Sr3Zn6Sb2As4 in C2/m, #12
functional: PBEsol
mean atomic volume: 23 A^3/atom